DFT results

DFT (PBEsol) predicts that rocksalt MgO with 8 Mg replaced by Be in a supercell of 16 formula units (one quasi-random cell, stress-free, space group P1, pseudocubic axes a ≤ b ≤ c, single domain at 0 K and fixed strain) (remark: the same calculation in r2SCAN+rVV10 missed its lab check; the rock-salt cell is probably only metastable; r2SCAN+rVV10 misses the rise in permittivity seen in real (Be,Mg)O films) has a minimum principal static relative permittivity of 9.32, an intermediate principal value of the static permittivity tensor of 11.5 and a static relative permittivity ε_r (maximum principal value) of 20.2.

DFT (PBEsol) gives perovskite BaTiO3 with 6 Zr for Ti in 8 formula units (one quasi-random cell, stress-free, space group Cmc21, pseudocubic axes a ≤ b ≤ c, single domain at 0 K and fixed strain) (remark: the same calculation in r2SCAN+rVV10 missed its lab check; the cell is polar, so this may be a frozen ferroelectric's response) a minimum principal static relative permittivity of 48.0, an intermediate principal value of the static permittivity tensor of 127 and a static relative permittivity ε_r (maximum principal value) of 141.

r2SCAN+rVV10 with PBEsol's Born charges and ε∞ predicts that anatase-phase TiO2 in which zirconium replaces 1 of the titanium atoms in 8 formula units ((101) film at -2% biaxial strain, space group Cm, the ideal anatase cell's axes, single domain at 0 K and fixed strain) (remark: this method missed its lab check; the cell is polar, so this may be a frozen ferroelectric's response) has a minimum principal static relative permittivity of 22.4, an intermediate principal value of the static permittivity tensor of 43.7 and a static relative permittivity ε_r (maximum principal value) of 65.3.

DFT (PBEsol) gives rutile-structured TiO2 with 2 aluminum substituted for titanium and 1 missing oxygen atom per 8 formula units (lowest arrangement found, (101) film clamped to the lattice of RuO2, space group P1, the ideal rutile cell's axes, single domain at 0 K and fixed strain) (remark: the same calculation in r2SCAN+rVV10 missed its lab check; undoped rutile TiO2 comes out much too soft) a minimum principal static relative permittivity of 28.8, an intermediate principal value of the static permittivity tensor of 31.0 and a static relative permittivity ε_r (maximum principal value) of 76.7.

DFT-LDA gives a superlattice of alternating rutile TiO2 and SiO2 layers in the (110) orientation (3 and 1 cation planes in turn, stress-free, space group Pmmm, the ideal rutile cell's axes a ≤ b, single domain at 0 K and fixed strain) (remark: the same calculation in r2SCAN+rVV10 missed its lab check; functionals give different space groups; undoped rutile TiO2 comes out much too soft) a minimum principal static relative permittivity of 42.0, an intermediate principal value of the static permittivity tensor of 148 and a static relative permittivity ε_r (maximum principal value) of 283.

DFT (PBEsol) gives anatase TiO2:La (2 La replacing Ti, 1 O vacancy, 12-formula-unit cell) (lowest arrangement found, stress-free, space group P1, the ideal anatase cell's axes a ≤ b, single domain at 0 K and fixed strain) (remark: the same calculation in r2SCAN+rVV10 missed its lab check; the anatase cell is partly reconstructed) a minimum principal static relative permittivity of 22.1, an intermediate principal value of the static permittivity tensor of 27.9 and a static relative permittivity ε_r (maximum principal value) of 36.1.

DFT-LDA predicts that a rutile cell of 8 TiO2 formula units in which 1 Sc and 1 Ta occupy Ti sites (lowest arrangement found, stress-free, space group Cm, the ideal rutile cell's axes a ≤ b, single domain at 0 K and fixed strain) (remark: the same calculation in r2SCAN+rVV10 missed its lab check; functionals give different space groups; the cell is polar, so this may be a frozen ferroelectric's response; undoped rutile TiO2 comes out much too soft) has a minimum principal static relative permittivity of 117, an intermediate principal value of the static permittivity tensor of 160 and a static relative permittivity ε_r (maximum principal value) of 265.

r2SCAN+rVV10 with PBEsol's Born charges and ε∞ gives perovskite BaTiO3 with 5 Sn for Ti in 8 formula units (one quasi-random cell, stress-free, space group Amm2, pseudocubic axes a ≤ b ≤ c, single domain at 0 K and fixed strain) (remark: this method missed its lab check) a minimum principal static relative permittivity of 22.7, an intermediate principal value of the static permittivity tensor of 24.5 and a static relative permittivity ε_r (maximum principal value) of 26.3.

DFT-LDA gives a (111) superlattice of perovskite SrTiO3 and LaAlO3 (2 and 2 cation planes in turn, stress-free, space group P1, pseudocubic axes a ≤ b ≤ c, single domain at 0 K and fixed strain) (remark: the same calculation in r2SCAN+rVV10 missed its lab check; functionals give different space groups; the cell is polar, so this may be a frozen ferroelectric's response; omits the quantum motion that keeps real SrTiO3 non-polar) a minimum principal static relative permittivity of 39.4, an intermediate principal value of the static permittivity tensor of 41.3 and a static relative permittivity ε_r (maximum principal value) of 42.6.

DFT-LDA gives rutile-structured TiO2 with 2 aluminum substituted for titanium and 1 missing oxygen atom per 16 formula units (lowest arrangement found, (110) film clamped to the lattice of RuO2, space group Cm, the ideal rutile cell's axes a ≤ b, single domain at 0 K and fixed strain) (remark: the same calculation in r2SCAN+rVV10 missed its lab check; the rutile cell can't hold a distortion that may lower it; for one orientation of the dopants; the cell is polar, so this may be a frozen ferroelectric's response; undoped rutile TiO2 comes out much too soft) a minimum principal static relative permittivity of 61.0, an intermediate principal value of the static permittivity tensor of 69.7 and a static relative permittivity ε_r (maximum principal value) of 81.7.

DFT (PBEsol) predicts that rutile TiO2 with 1 Ba for Ti and 2 interstitial H in 16 formula units (lowest arrangement found, stress-free, space group P1, the ideal rutile cell's axes a ≤ b, single domain at 0 K and fixed strain) (remark: the same calculation in r2SCAN+rVV10 missed its lab check; the rutile cell is partly reconstructed; the rutile cell can't hold a distortion that may lower it; the cell is polar, so this may be a frozen ferroelectric's response; undoped rutile TiO2 comes out much too soft) has a minimum principal static relative permittivity of 47.5, an intermediate principal value of the static permittivity tensor of 105 and a static relative permittivity ε_r (maximum principal value) of 147.

DFT-LDA gives perovskite-structured CaGeO3 (stress-free, space group Pnma, pseudocubic axes a ≤ b ≤ c, single domain at 0 K and fixed strain) a minimum principal static relative permittivity of 16.8, an intermediate principal value of the static permittivity tensor of 17.9 and a static relative permittivity ε_r (maximum principal value) of 18.0.

DFT (PBEsol) predicts that Ti-site-substituted SrTiO3 in the perovskite structure (2 Hf per 8 f.u.) (one quasi-random cell, stress-free, space group Cc, pseudocubic axes a ≤ b ≤ c, single domain at 0 K and fixed strain) (remark: the same calculation in r2SCAN+rVV10 missed its lab check; a very soft mode makes the permittivity uncertain along one axis; functionals give different space groups; the cell is polar, so this may be a frozen ferroelectric's response; omits the quantum motion that keeps real SrTiO3 non-polar) has a minimum principal static relative permittivity of 49.0, an intermediate principal value of the static permittivity tensor of 145 and a static relative permittivity ε_r (maximum principal value) of 249.

DFT-LDA gives a (100) superlattice of anatase TiO2 and HfO2 (1 and 1 cation planes in turn, stress-free, space group P21/m, the ideal anatase cell's axes, single domain at 0 K and fixed strain) (remark: the same calculation in r2SCAN+rVV10 missed its lab check) a minimum principal static relative permittivity of 12.9, an intermediate principal value of the static permittivity tensor of 30.6 and a static relative permittivity ε_r (maximum principal value) of 41.8.

DFT (PBEsol) gives perovskite-structured CaZrO3 (stress-free, space group Pnma, pseudocubic axes a ≤ b ≤ c, single domain at 0 K and fixed strain) a minimum principal static relative permittivity of 30.8, an intermediate principal value of the static permittivity tensor of 32.5 and a static relative permittivity ε_r (maximum principal value) of 56.7.

DFT-LDA gives a (111) superlattice of perovskite SrTiO3 and LaAlO3 (3 and 1 cation planes in turn, stress-free, space group P1, pseudocubic axes a ≤ b ≤ c, single domain at 0 K and fixed strain) (remark: the same calculation in r2SCAN+rVV10 missed its lab check; a very soft mode makes the permittivity uncertain normal to the layers; the cell is polar, so this may be a frozen ferroelectric's response; omits the quantum motion that keeps real SrTiO3 non-polar) a minimum principal static relative permittivity of 54.9, an intermediate principal value of the static permittivity tensor of 58.2 and a static relative permittivity ε_r (maximum principal value) of 72.2.

DFT (PBEsol) gives anatase TiO2 co-doped with 2 Y substituting for Ti and 2 interstitial Li per 8 formula units (lowest arrangement found, stress-free, space group P-1, the ideal anatase cell's axes a ≤ b, single domain at 0 K and fixed strain) (remark: the same calculation in r2SCAN+rVV10 missed its lab check; the anatase cell is partly reconstructed) a minimum principal static relative permittivity of 24.5, an intermediate principal value of the static permittivity tensor of 30.9 and a static relative permittivity ε_r (maximum principal value) of 45.2.

DFT (PBEsol) predicts that rutile-structured TiO2 with 2 aluminum substituted for titanium and 1 missing oxygen atom per 8 formula units (lowest arrangement found, (101) film at +1% biaxial strain, space group P1, the ideal rutile cell's axes, single domain at 0 K and fixed strain) (remark: the same calculation in r2SCAN+rVV10 missed its lab check; undoped rutile TiO2 comes out much too soft) has a minimum principal static relative permittivity of 25.6, an intermediate principal value of the static permittivity tensor of 30.8 and a static relative permittivity ε_r (maximum principal value) of 85.1.

DFT-LDA predicts that perovskite SrTiO3 with 4 Hf for Ti in 8 formula units (one quasi-random cell, stress-free, space group Cc, pseudocubic axes a ≤ b ≤ c, single domain at 0 K and fixed strain) (remark: the same calculation in r2SCAN+rVV10 missed its lab check; the cell is polar, so this may be a frozen ferroelectric's response; its symmetry isn't settled; omits the quantum motion that keeps real SrTiO3 non-polar) has a minimum principal static relative permittivity of 43.6, an intermediate principal value of the static permittivity tensor of 65.9 and a static relative permittivity ε_r (maximum principal value) of 107.

r2SCAN+rVV10 with PBEsol's Born charges and ε∞ gives Ti-site-substituted SrTiO3 in the perovskite structure (1 Zr per 4 f.u.) ((001) film at +3% biaxial strain, space group P1, pseudocubic axes a ≤ b, single domain at 0 K and fixed strain) (remark: this method missed its lab check; a very soft mode makes the permittivity uncertain normal to the film; for one orientation of the dopants; the cell is polar, so this may be a frozen ferroelectric's response; its symmetry isn't settled; omits the quantum motion that keeps real SrTiO3 non-polar) a minimum principal static relative permittivity of 40.9, an intermediate principal value of the static permittivity tensor of 61.8 and a static relative permittivity ε_r (maximum principal value) of 344.

DFT-LDA gives (La, Al) co-doped Ruddlesden-Popper Sr2TiO4 (2 La on Sr sites and 2 Al on Ti sites per 4 formula units) (lowest arrangement found, stress-free, space group Pmma, the ideal Ruddlesden-Popper cell's axes a ≤ b, single domain at 0 K and fixed strain) (remark: the same calculation in r2SCAN+rVV10 missed its lab check) a minimum principal static relative permittivity of 18.8, an intermediate principal value of the static permittivity tensor of 25.3 and a static relative permittivity ε_r (maximum principal value) of 32.3.

DFT (PBEsol) predicts that a rutile cell of 8 TiO2 formula units in which 2 Sc and 1 W occupy Ti sites (lowest arrangement found, stress-free, space group Imm2, the ideal rutile cell's axes a ≤ b, single domain at 0 K and fixed strain) (remark: the same calculation in r2SCAN+rVV10 missed its lab check; the cell is polar, so this may be a frozen ferroelectric's response; undoped rutile TiO2 comes out much too soft) has a minimum principal static relative permittivity of 29.1, an intermediate principal value of the static permittivity tensor of 99.9 and a static relative permittivity ε_r (maximum principal value) of 129.

DFT-LDA gives perovskite SrTiO3 with 1 La for Sr and 1 N for O in 4 formula units (lowest arrangement found, stress-free, space group P1, pseudocubic axes a ≤ b ≤ c, single domain at 0 K and fixed strain) (remark: the same calculation in r2SCAN+rVV10 missed its lab check; the cell is polar, so this may be a frozen ferroelectric's response; omits the quantum motion that keeps real SrTiO3 non-polar) a minimum principal static relative permittivity of 109, an intermediate principal value of the static permittivity tensor of 171 and a static relative permittivity ε_r (maximum principal value) of 329.

DFT (PBEsol) gives perovskite SrTiO3 with 1 La for Sr and 1 Li for Sr in 4 formula units (lowest arrangement found, stress-free, space group Cm, pseudocubic axes a ≤ b ≤ c, single domain at 0 K and fixed strain) (remark: the same calculation in r2SCAN+rVV10 missed its lab check; the cell is polar, so this may be a frozen ferroelectric's response; omits the quantum motion that keeps real SrTiO3 non-polar) a minimum principal static relative permittivity of 35.0, an intermediate principal value of the static permittivity tensor of 58.7 and a static relative permittivity ε_r (maximum principal value) of 89.4.